Computed values

formula & space group & method & result \\
\hline
V₄AuCuC₂ & P6̄m2, #187 & PET-MAD-S 1.6 (machine-learned potential) & bulk modulus 171 GPa \\
Cd3PbSe4 & Pmmm & r2SCAN meta-GGA & formation energy -0.6 eV per atom \\